A surface Pt atom (bonded to 9 Pt, and to C of the adsorbate; 0.2 Å above the adsorbate-free surface's top heavy atom; one of 2 alike) beside intact adsorbed aniline on pristine Pt(111) (adsorbed at an areal density of 0.94/nm²) was studied in PBEsol ΔSCF on r2SCAN+rVV10 geometries (remark: its lab check passed, but had no case like this), where its Pt 4f7/2 BE (vs. EF, one-point calibration to experiment) equals 71.24 eV and its EB(Pt 4f7/2) − EB(substrate Pt 4f7/2) equals 0.18 eV.